First-principles data

Within r2SCAN+rVV10, a surface Ru atom (bonded to 9 Ru, and to Si of the adsorbate; level with the adsorbate-free surface's top heavy atom; one of 2 alike) beside reacted SiI4 (split into Si (on Ru) and 4 × I (on Ru)) on adsorbate-free Ru(0001) (coverage 0.99 × 10¹⁴ cm⁻²) (remark: other products may be lower) is found to have a lower end of the Ru–Ru bond-length range of 2.57 angstrom, a longest Ru-Ru bond distance of 2.82 angstrom and a Ru(surface)-Si(adsorbate) bond distance of 2.30 angstrom.